Calculated properties

LAK gives O interstitial in an O-enriched TiN(111)/a-HfO2/TiN(111) stack (+5.2 O/nm²) (separation of 1.3 Å from the electrode's top atomic plane facing interface 2, areal concentration 8.6×10¹³ cm⁻²) (remark: one site in one model; the defect moves or rebonds away from this site; includes a wider rearrangement of the stack; not checked against measurements) a formation energy at the Fermi energy of the electrode, using the O2 molecule as the chemical potential reference of -6.76 eV.